Computed values

crystal & space group & system & functional & d$_{min}$(Rh–Rh) [Å] & shortest Rh–Si distance [Å] & d$_{min}$(Si–Si) [Å] \\
\hline
rhodium silicide & Pnma & randomly placed Rh vacancies, 6.0 per 100 lattice sites, or 12% of the Rh sites & PBEsol & 2.81 & 2.31 & 2.43 \\